r2SCAN predicts that monoclinic FeCo3B4 in Pm has a heat of formation of -0.27 eV per atom.
HSE06 gives rhombohedral Li2CaAg2P2 in R-3m (remark: doubtful: it includes the strain energy of another functional's geometry) a heat of formation of -0.67 eV per atom.
r2SCAN+SOC gives trigonal CsYCdBr6 in P312 (remark: doubtful: it includes the strain energy of another functional's geometry) a heat of formation of -1.91 eV per atom.
rVV10 gives monoclinic BaAu4As2 in C2/m (remark: doubtful: it includes the strain energy of another functional's geometry) a heat of formation of -0.31 eV per atom.
r2SCAN predicts that tetragonal HfPdCu in P4/mmm has a heat of formation of -0.54 eV per atom.
SevenNet-l3i5 (machine-learned potential) gives monoclinic Cu2I4BrCl in Pm a heat of formation of -0.28 eV per atom.
PBEsol predicts that tetragonal Ru2CoNi2Al5 in P4/mmm has a heat of formation of -0.65 eV per atom.
PBEsol predicts that orthorhombic Sr2InGaO5 in Ima2 has a heat of formation of -2.34 eV per atom.
r2SCAN+rVV10 gives NaMn3O6 in C2/m (remark: doubtful: it includes the strain energy of another functional's geometry) a heat of formation of -2.08 eV per atom.
r2SCAN predicts that orthorhombic Be8Hf3Zr in Fmmm has a heat of formation of -0.20 eV per atom.
LAK gives trigonal Pd6BC in P312 (remark: doubtful: it includes the strain energy of another functional's geometry) a heat of formation of 0.00 eV per atom.
PET-MAD-S 1.6+D3(BJ) (machine-learned potential) gives monoclinic Hg2Zn3S4Se in Cm a heat of formation of -0.70 eV per atom.
HSE06 predicts that orthorhombic Ta5Ru6Pt in Immm (remark: doubtful: it includes the strain energy of another functional's geometry) has a heat of formation of -0.57 eV per atom.
rev-vdW-DF2 predicts that orthorhombic W3ZrS6Te2 in Imm2 (remark: doubtful: it includes the strain energy of another functional's geometry) has a heat of formation of -0.86 eV per atom.
r2SCAN predicts that orthorhombic HfCo6Zn5 in Cmmm (remark: doubtful: it includes the strain energy of another functional's geometry) has a heat of formation of 0.02 eV per atom.
r2SCAN+rVV10 predicts that rhombohedral Ni3Ge2 in R-3m has a heat of formation of -0.28 eV per atom.
PBEsol predicts that hexagonal HfTi2Te3 in P-62c has a heat of formation of -0.71 eV per atom.
optB88-vdW gives SrNi4Cu8 in I4/mmm (remark: doubtful: it includes the strain energy of another functional's geometry) a heat of formation of -0.03 eV per atom.
PET-OMAD-S (machine-learned potential) gives Cu2Au7 in P-31m a heat of formation of 0.00 eV per atom.
r2SCAN gives hexagonal ZrIrAs in P-62m (remark: doubtful: it includes the strain energy of another functional's geometry) a heat of formation of -0.93 eV per atom.
r2SCAN gives orthorhombic CaTi2O4 in Cmcm a heat of formation of -3.24 eV per atom.
PBEsol+D3(BJ) predicts that tetragonal MgCuAgI4 in I-4 has a heat of formation of -0.81 eV per atom.
r2SCAN+rVV10 gives trigonal CdHg2ZnS4 in P3m1 (remark: doubtful: it includes the strain energy of another functional's geometry) a heat of formation of -0.56 eV per atom.
PBEsol gives Ti4C2GeSn in P-6m2 a heat of formation of -0.87 eV per atom.